DFT results

[r2SCAN+rVV10] a-Si:H with 10 at.% H (H₁₂Si₁₀₈ model), reaction Si-H + H2 → Si-H + H2 of one molecule with one Si-H bond, at one 1.5 Å bond picked for a low product, with the attacked Si bonded to 1 H and 3 Si, and the leaving H to 1 Si, with the molecule beside it, before it reacts (remark: a learned potential made the glass): Si–H distance (attacked atom to leaving atom) = 1.50 angstrom, Si–H distance (attacked atom to the molecule's attacking atom) = 3.86 angstrom, distance d(H–H) between the molecule's attacking atom and the atom being transferred = 0.75 angstrom, distance between the leaving H and the transferred H = 2.55 angstrom
[r2SCAN+rVV10] hydrogenated amorphous silicon carbonitride (SiCN:H) with 39% H (modelled as Si36N22C28H54), reaction Si-H + H2O → Si-OH + H2 of one molecule with one Si-H bond, at one 1.5 Å bond picked as typical, with the attacked Si bonded to 1 H, 1 N and 2 C, and the leaving H to 1 Si, with the molecule beside it, before it reacts (remark: the glass is a bond-switching model): Si–H distance (attacked atom to leaving atom) = 1.50 angstrom, d(Si–O) between the attacked atom and the O from the molecule = 4.36 angstrom, separation of the migrating hydrogen from the molecule-derived oxygen = 0.97 angstrom, distance between the leaving H and the transferred H = 5.11 angstrom